Simulation summary

rev-vdW-DF2 run on ordered Ta0.5Nb0.5C in #123 (remark: doubtful: it includes the strain energy of another functional's geometry) finished: ΔE_mix vs. Fm-3m NbC and Fm-3m TaC = -0.460 meV atom⁻¹
DFT (LDA) run on ordered Ta0.75Nb0.25C in #221 (remark: doubtful: it includes the strain energy of another functional's geometry) finished: ΔE_mix vs. Fm-3m NbC and Fm-3m TaC = -1.471 meV atom⁻¹